Simulation summary

AlMgSc2 (Fm-3m)
functional: r2SCAN meta-GGA
imaginary part of the interband dielectric function at 0.5 eV: 10
imaginary part of the interband dielectric function at 0.75 eV: 34
imaginary part of the interband dielectric function at 1 eV: 21
imaginary part of the interband dielectric function at 1.25 eV: 27
imaginary part of the interband dielectric function at 1.5 eV: 31
imaginary part of the interband dielectric function at 2 eV: 20

VW7 (R-3m)
functional: r2SCAN meta-GGA
imaginary part of the interband dielectric function at 3 eV: 20
imaginary part of the interband dielectric function at 5 eV: 22

AuLaAsO (P4/nmm)
functional: r2SCAN meta-GGA
imaginary part of the interband dielectric function at 3 eV: 14
imaginary part of the interband dielectric function at 5 eV: 5.9

Ga2PdSc2 (P4/mbm)
functional: r2SCAN meta-GGA
imaginary part of the interband dielectric function at 3 eV: 11
imaginary part of the interband dielectric function at 5 eV: 7.6

Al6Ir5Rh (Cmmm)
functional: r2SCAN meta-GGA
imaginary part of the interband dielectric function at 3 eV: 12
imaginary part of the interband dielectric function at 5 eV: 7.5

Au5Al3 (P4/mmm)
functional: r2SCAN meta-GGA
imaginary part of the interband dielectric function at 0.5 eV: 73
imaginary part of the interband dielectric function at 0.75 eV: 47
imaginary part of the interband dielectric function at 1 eV: 28
imaginary part of the interband dielectric function at 1.25 eV: 27
imaginary part of the interband dielectric function at 1.5 eV: 25
imaginary part of the interband dielectric function at 2 eV: 19

PtHoGe2 (Immm)
functional: r2SCAN meta-GGA
imaginary part of the interband dielectric function at 0.5 eV: 32
imaginary part of the interband dielectric function at 0.75 eV: 27
imaginary part of the interband dielectric function at 1 eV: 21
imaginary part of the interband dielectric function at 1.25 eV: 16
imaginary part of the interband dielectric function at 1.5 eV: 18
imaginary part of the interband dielectric function at 2 eV: 20

AgPtPd (P3m1)
functional: r2SCAN meta-GGA
imaginary part of the interband dielectric function at 3 eV: 10
imaginary part of the interband dielectric function at 5 eV: 4.8

ZrCuKTe2S (Cmcm)
functional: r2SCAN+rVV10
imaginary part of the interband dielectric function at 3 eV: 4.4
imaginary part of the interband dielectric function at 5 eV: 6.7

Cr2MnFe (Pmmm)
functional: r2SCAN meta-GGA
imaginary part of the interband dielectric function at 0.5 eV: 29
imaginary part of the interband dielectric function at 0.75 eV: 26
imaginary part of the interband dielectric function at 1 eV: 20
imaginary part of the interband dielectric function at 1.25 eV: 20
imaginary part of the interband dielectric function at 1.5 eV: 21
imaginary part of the interband dielectric function at 2 eV: 24

AuPd4Y2Ge3 (P-4m2)
functional: r2SCAN meta-GGA
imaginary part of the interband dielectric function at 0.5 eV: 81
imaginary part of the interband dielectric function at 0.75 eV: 45
imaginary part of the interband dielectric function at 1 eV: 32
imaginary part of the interband dielectric function at 1.25 eV: 25
imaginary part of the interband dielectric function at 1.5 eV: 15
imaginary part of the interband dielectric function at 2 eV: 8.7

GaZn3Pt2Ca2 (Cm)
functional: r2SCAN meta-GGA
imaginary part of the interband dielectric function at 3 eV: 9.1
imaginary part of the interband dielectric function at 5 eV: 3.6